| formula | symmetry | case | theory | remark | result |
|---|---|---|---|---|---|
| tetragonal MnFe5Cd4 | P4/mmm, #123 | lattice fixed to that of MnFe5Ga4 | DFT-LDA | - | density of states within about 0.2 eV of the Fermi level 1.031 states/eV per atom; spin polarisation near the Fermi level -6.42 %; largest spin moment on one atom 1.776 μB; magnetocrystalline anisotropy (positive for an easy axis) 0.063 meV/atom; magnetocrystalline anisotropy per volume (positive for an easy axis) 0.911 MJ/m³; orbital moment of the most magnetic element 0.050 μB |
| rhombohedral TaCrW2C3 | R3m, #160 | pressure: 9 GPa | DFT (PBEsol) | - | volume 10.5 Å³ per atom |
| monoclinic AsSe | P21/c, #14 | +2% strain along the [010] axis, no transverse cell relaxation | SCAN0 | - | computed smallest direct gap 3.059 eV |
| FeGe2C6P6 | P-31m | - | rVV10 | doubtful | hole mass (harmonic mean over directions) 0.892 m_e |
| tetragonal Au2CuSb | P4/mmm, #123 | - | RPA@r2SCAN | - | formation energy 0.08 eV per atom |
| tetragonal Zr2PtSiGe | I4/m, #87 | - | HSEsol | - | volume 16.8 Å³ per atom |
| rhombohedral Mg2AlBiO6 | R3, #146 | - | DFT (r2SCAN) | - | volume 10.6 Å³ per atom |
| tetragonal FeNb2Ga2 | P4/mbm, #127 | - | MS-PBEl | - | density of states within about 0.2 eV of the Fermi level 0.458 states/eV per atom; spin polarisation near the Fermi level 6.79 %; largest spin moment on one atom 2.456 μB |
| monoclinic C8H6Se2 | P21/c, #14 | pressure: 6 GPa | HSE06+D3(BJ) | - | volume 9.4 Å³ per atom |
| Hf2WAl2Ga | C2/m | +2.25% shear strain between [001] and [010] | r2SCAN+SOC | - | density of states within about 0.2 eV of the Fermi level 0.550 states/eV per atom |
| tetragonal Pb2ZnF6 | I4/mmm, #139 | - | DFT (r2SCAN) | - | formation energy -2.58 eV per atom |
| rhombohedral Mn3Ni5 | R-3m, #166 | pressure: 2.5 GPa | DFT (r2SCAN) | doubtful: it relaxed to a cell whose proportions differ from the given one's by over 8% | volume 11.8 Å³ per atom |
| orthorhombic ordered In0.8Al0.2P0.8Sb0.2 | Imm2, #44 | (001)-plane biaxial strain: -3% | hybrid DFT (HSE06) | doubtful | extinction coefficient at 589 nm 0.231 |
| PuRh3 | Pm-3m | +2.4% biaxial strain in the (111) plane | PET-OMat-S (machine-learned potential) | - | lowest optical phonon at the zone centre (negative if imaginary) 92.50 cm⁻¹ |
| monoclinic H4CdO2F2 | C2/m, #12 | lattice fixed to that of H4NiO2F2 | hybrid DFT (HSE06) | - | computed smallest direct gap 5.872 eV |
| cubic Hf5SnN8 | F-43m, #216 | - | MVS | - | mean electron effective mass 0.43 electron masses |